Calculated properties

Within r2SCAN+rVV10, a free-standing HfO2 slab (parent phase: monoclinic P21/c, orientation: (001), cation layers: 6) (with 2 NH in place of 2 O per face in a 26 Å² surface unit cell) (remark: not checked against measurements) is found to have a surface stress along the 5.09 Å cell edge (tensile positive) of -1.44 N/m, a surface stress τ transverse to the 5.09 Å unit-cell edge (τ > 0 tensile) of 1.61 N/m and an abs. shear surface stress (along the 5.09 Å cell axis) of 3.95 N/m.